rev-vdW-DF2 gives CH3CH2OH(a) → CH3CHOH(a) + H(a) on the Mo(110) surface with a preadsorbed bromine density of 5.3 atoms/nm² (1.12 nm² surface supercell) (remark: not checked against measurements; the layer rearranges into a higher form than its reference, and a lower one may exist) a ΔEr (each adsorbed species calculated separately) of 0.08 eV.

ωB97M-V//r²SCAN+rVV10 predicts that the reaction Ga(CH3)3(g) → Ga(CH3)2* + CH3* (dissociative adsorption; Ga(CH3)2 goes to the N atom and CH3 to the Ga atom) at two bonded surface atoms (bare Ga and bare N) on clean GaN(11-20) (1.14 nm² cell) (remark: not checked against measurements) has a reaction energy from separated reactants to product of -2.16 eV.

rev-vdW-DF2 predicts that the decomposition step of surface-bound cyclic CH2CH2CH2CH2CH2CH2CH2CH2 to cyclic CH2CH2CH2CH2CH2CH2CH2CH plus adsorbed H on Ru(0001) (remark: not checked against measurements) has a ΔEr (each adsorbed species calculated separately) of -0.15 eV.

HSE06-D3(BJ)//r²SCAN+rVV10 gives the reaction N-H* + GeCl4 → N-GeCl3* + HCl on amorphous Si3N4 film surface with NH2 and NH site densities of 4.3 and 4.3 nm⁻², respectively (1.16 nm² surface unit cell) (remark: not checked against measurements; its edge-sharing tetrahedra may be unusually reactive; one patch of a glass that a learned potential made; the slab has a lower form) an energy of the separated products relative to the separated reactants of -0.28 eV.

r²SCAN+rVV10 predicts that the reaction OH* + CF3COOH → O2CCF3* + H2O (surface group's replacement) on hydroxylated wurtzite ZnO(0001), with 5.6 bridging OH per nm² (1.08 nm² cell) (remark: not checked against measurements; the polar slab has an unscreened field; the product isn't quite the equation's) has an overall reaction energy, from separated reactants to separated products of -1.23 eV, an energy of reaction from isolated reactants to adsorbed products, before any product desorbs of -2.21 eV and a desorption energy E_des (gaseous product) of 0.98 eV.

HSE06-D3(BJ)//r²SCAN+rVV10 gives the reaction O-H* + RuO4 → O-RuO3(OH)* at a full inhibitor layer of butanoic acid (bound by nPrCOOH + OH* → C4H7O2* + H2O; 3.4 per nm²) on a-SiO2 slab with 4.1 surface OH per nm² (1.45 nm² surface unit cell) (remark: not checked against measurements; its electronic state is in doubt; one patch of a glass that a learned potential made; the slab has a lower form) an energy of the adsorbed products relative to the separated reactants of 1.56 eV.

r²SCAN+rVV10 gives the reaction O-H* + Hf(MeCp)2Me(OMe) → O-Hf(MeCp)2(OMe)* + CH4 (Hf(MeCp)2Me(OMe) = methoxo(methyl)bis(methylcyclopentadienyl)hafnium) at a full inhibitor layer of trimethoxy(propyl)silane (bound by Si(nPr)(OMe)3 + H* → SiC5H13O2* + CH4O; 2.5 per nm²), less one molecule per cell, on amorphous HfO2 with 6.7 OH per nm² (1.19 nm² cell) (remark: not checked against measurements; one patch of a glass that a learned potential made) an energy of the adsorbed products relative to the separated reactants of -1.27 eV and an energy of the separated products relative to the separated reactants of -1.31 eV.

rev-vdW-DF2 gives the surface dissociation step CH3C(CH2)NCCHN* + * → CH3C(CH)NCCHN* + H* on Co/Si-terminated CoSi(100) (remark: not checked against measurements) a ΔEr (each adsorbed species calculated separately) of 0.54 eV.

r²SCAN+rVV10 predicts that the reaction Si-O + HBr → Si-Br + H-O of one molecule with one Si-O bond in amorphous phase of Si2N2O (3-bond average, typical sites) (remark: this method missed its lab check on reaction energies; a learned potential made the glass; many such bonds gave no path; at some sites the attacked bond doesn't fully break) has a ΔrE relative to the infinitely separated molecule and glass, negative if exoergic of 1.97 eV.

ωB97M-V//r²SCAN+rVV10 with a CCSD(T) cluster correction predicts that the etch step (*Si)SiCl3 + HCl(g) → *SiH + SiCl4(g) (HCl breaking the last Si-Si back bond; once the site has reacted with 2 HCl) on Si(111) with one H on each top Si atom (surface unit cell of 1.15 nm²) (remark: not checked against measurements; other bonds change too; the product probably lies well above its usual form) has a net reaction energy including product desorption, relative to the separated reactants of -0.39 eV.

optB88-vdW//rev-vdW-DF2 predicts that the surface dissociation step Al(CH2CHCH2)I2* + * → Al(CH2CHCH2)I* + I* on Al/Ir-terminated IrAl(110) (remark: this method puts whole depositions too far uphill) has a ΔEr (each adsorbed species calculated separately) of -0.03 eV.

rev-vdW-DF2 predicts that the reaction Ta(Cp)* → Ta* + (Cp)* on N-terminated ε-TaN(10-11) (remark: this method puts whole depositions too far uphill) has a ΔEr (each adsorbed species calculated separately) of 1.32 eV.

RPBE//rev-vdW-DF2 predicts that the reaction Ti(cyclo[CCHCHCHCHCH])* → Ti* + cyclo[CCHCHCHCHCH]* on Al-terminated γ-TiAl(110) (remark: this method puts whole depositions too far uphill) has a ΔEr (each adsorbed species calculated separately) of 1.46 eV.

optB88-vdW//rev-vdW-DF2 predicts that the reaction AlHF* → AlH* + F* on Ir(111) (remark: this method puts whole depositions too far uphill; a bond is so stretched that an adsorbate may be little more than its pieces) has a ΔEr (each adsorbed species calculated separately) of 2.40 eV.

r²SCAN+rVV10//rev-vdW-DF2 predicts that SiF3CH3* dissociation to SiF2CH3* + F* over the hexagonal MoSi2(10-11) surface with Si termination (remark: not checked against measurements) has a ΔEr (each adsorbed species calculated separately) of 0.02 eV.

optB88-vdW//rev-vdW-DF2 predicts that Si3H8* → SiH3SiH2* + SiH3* on Si-terminated C54-TiSi2(111) (remark: not checked against measurements) has a ΔEr (each adsorbed species calculated separately) of -0.32 eV.

HSE06-D3(BJ)//r²SCAN+rVV10 with a ωB97M-V cluster correction predicts that the reaction H2(g) + Cl* → H* + HCl(g) (exchange with a surface group; the two bonds swap partners) at a surface Ge atom next to Si on Si(001)-(2×1):Cl (surface cell area 2.36 nm²) (remark: not checked against measurements; other bonds change too) has an overall reaction energy, from separated reactants to separated products of 0.50 eV, an energy of reaction from isolated reactants to adsorbed products, before any product desorbs of 0.34 eV and a desorption energy E_des (gaseous product) of 0.16 eV.

rev-vdW-DF2//r²SCAN+rVV10 gives the reaction H(g) + H* → H2(g) (abstraction by a radical) at a surface Ge atom on H/Ge(111) (surface cell area 1.25 nm²) (remark: not checked against measurements) an overall reaction energy, from separated reactants to separated products of -1.70 eV, an energy of reaction from isolated reactants to adsorbed products, before any product desorbs of -1.73 eV and a desorption energy E_des (gaseous product) of 0.03 eV.

optB88-vdW//r²SCAN+rVV10 gives the reaction C6H11O* + H2 → C6H12O + H* at a full inhibitor layer of 3-hexyne (bound by hexyne + H* → C6H11*; 3.0 per nm²) on hydroxylated monoclinic ZrO2(-111) facet bearing 4.5 bridging OH groups per square nanometer (1.33 nm² surface unit cell) (remark: r2SCAN+rVV10 missed its lab check on layers' densities and losses) an energy of the adsorbed products relative to the separated reactants of 1.14 eV, an energy of the separated products relative to the separated reactants of 2.26 eV and a desorption energy E_des of the gas-phase product of 1.12 eV.

r²SCAN+rVV10//rev-vdW-DF2 predicts that the CCHCH2O + O → CCHCHO + OH reaction with all species adsorbed on Co(0001) (remark: not checked against measurements) has a ΔEr (each adsorbed species calculated separately) of 0.15 eV.

ωB97M-V//r²SCAN+rVV10 predicts that the reaction OH* + ethanedithiol → C2H5S2* + H2O (ethanedithiol = 1,2-ethanedithiol) on a-Al2O3 slab with 7.2 surface OH per nm² (1.11 nm² surface unit cell) (remark: not checked against measurements; one patch of a glass that a learned potential made; the slab has a lower form) has an energy of the adsorbed products relative to the separated reactants of -0.76 eV, an energy of the separated products relative to the separated reactants of -0.22 eV and a desorption energy E_des of the gas-phase product of 0.54 eV.

rev-vdW-DF2 gives the fragmentation of surface-bound MoO2(HBr)(NH)Br into surface-bound MoO2(NH)Br and HBr on the (001) face of beta-Mo2N terminated by molybdenum and nitrogen (remark: this method puts whole depositions too far uphill; the program warned about an electronic state) a ΔEr (each adsorbed species calculated separately) of -0.30 eV.

optB88-vdW//rev-vdW-DF2 predicts that the reaction CHNH* → HCN* + H* on Al-terminated θ-CuAl2(001) (remark: not checked against measurements; the surface itself rearranges) has a ΔEr (each adsorbed species calculated separately) of 0.40 eV.

optB88-vdW//rev-vdW-DF2 gives the Al(CH3)2 + CoCl2 → Al(CH3)2Cl + CoCl reaction with all species adsorbed on Al/Co-terminated CoAl(110) (remark: this method puts whole depositions too far uphill; the program warned about an electronic state) a ΔEr (each adsorbed species calculated separately) of -0.40 eV.

rev-vdW-DF2 on r²SCAN+rVV10 geometries predicts that the reaction Si-H + HF → Si-F + H2 of one molecule with one Si-H bond in hydrogenated amorphous SiCN with 39 atomic percent hydrogen (simulated as Si36N22C28H54) (at one 1.5 Å bond picked for a low product, with the attacked Si bonded to 1 H, 2 N and 1 C, and the leaving H to 1 Si) (remark: the same calculation in r2SCAN+rVV10 missed its lab check on reaction energies; the glass is a bond-switching model) has a final-state energy relative to the free reactant molecule and pristine glass (by-product in the gas phase, negative if exoergic) of -1.50 eV.

r²SCAN+rVV10 gives the reaction N-H* + Mo(NtBu)2(NMe2)2 → N-Mo(NtBu)2(NMe2)* + HNMe2 (Mo(NtBu)2(NMe2)2 = bis(tert-butylimido)bis(dimethylamido)molybdenum) on (3 NH2 + 1 NH3) per 4 top Al atoms on AlN(0001) (1.00 nm² surface unit cell) (remark: not checked against measurements; the gaseous product is hardly bound there; the polar slab has an unscreened field) an energy of the adsorbed products relative to the separated reactants of 0.23 eV.

RPBE//rev-vdW-DF2 predicts that the elementary step *N(CH3)2 + *N2H4 → *HN(CH3)2 + *NH2NH on the W(110) surface (remark: not checked against measurements) has a ΔEr (each adsorbed species calculated separately) of -0.73 eV.

r²SCAN+rVV10 predicts that the reaction O-H* + Hf(NMe2)4 → O-Hf(NMe2)3* + HNMe2 (Hf(NMe2)4 = tetrakis(dimethylamido)hafnium) at a full inhibitor layer of trimethoxy(propyl)silane (bound by Si(nPr)(OMe)3 + H* → SiC5H13O2* + CH4O; 1.8 per nm²), less one molecule per cell, on TiN(111) with a full monolayer of O at the next-layer N lattice sites and 1/3 ML H bonded to O (1.62 nm² surface unit cell) (remark: not checked against measurements) has an energy of the adsorbed products relative to the separated reactants of -2.17 eV.

r²SCAN+rVV10//rev-vdW-DF2 gives the RhCl(CO)2 + B → Rh(CO)2 + BCl reaction with all species adsorbed on Rh(111) (remark: this method puts whole depositions too far uphill; the slab's lower magnetic state isn't used) a ΔEr (each adsorbed species calculated separately) of -0.34 eV.

rev-vdW-DF2//r²SCAN+rVV10 predicts that the reaction P (second layer) + Ge (top layer) → P (top layer) + Ge (second layer) (direct exchange between the top two layers; the two bonded atoms swap places directly, with no adatom or vacancy to help) on unpassivated, adsorbate-free Ge(001) surface, 2×1 (surface cell area 2.56 nm²) (remark: not checked against measurements) has an E_rxn of -0.10 eV and a ΔEr (product at best site found) of -0.14 eV.

rev-vdW-DF2//r²SCAN+rVV10 gives the reaction [C6H5N]H* + Hf(NMe2)4 → [C6H5N]Hf(NMe2)3* + HNMe2 (Hf(NMe2)4 = tetrakis(dimethylamido)hafnium) at a full inhibitor layer of aniline (bound by aniline + OH* → C6H6N* + H2O; 3.9 per nm²) on a-Ta2O5 slab with 4.7 surface OH per nm² (1.27 nm² surface unit cell) (remark: not checked against measurements; one patch of a glass that a learned potential made; the slab has a lower form) an energy of the separated products relative to the separated reactants of 0.57 eV.

r²SCAN on r²SCAN+rVV10 geometries predicts that the reaction Si-CH3 + HF → Si-F + CH4 of one molecule with one Si-CH3 bond in amorphous SiC:H with a hydrogen content of 42 at.% (simulation cell Si40C44H60) (for cleavage of one typical Si–C bond of length 1.88 Å, Si center bound to 4 C, departing C bound to 3 H and 1 Si, angles at C of 106°, 108° and 120° to the bond) (remark: the same calculation in r2SCAN+rVV10 missed its lab check on reaction energies; the glass is a bond-switching model) has a final-state energy relative to the free reactant molecule and pristine glass (by-product in the gas phase, negative if exoergic) of -1.88 eV.